{"formula": "Nb", "sg": "Im-3m, no. 229", "case": "Co substituting for Nb at the (112) coherent twin boundary, after sliding sideways from the ideal structure", "xc": "r2SCAN meta-GGA", "μ(Co) at the nearest site to the fault plane [μ_B]": 1.43, "magnetic moment of Co far from the fault [μ_B]": 1.45}